DFT (r2SCAN) predicts that ZrCuH(112) surface (P4/nmm) has a surface energy γ of 1.9 J/m2.
hybrid DFT (HSE06) predicts that Ti2TaNb2O7(PO4)3 (P1) has a calculated energy band gap of 3.7 eV.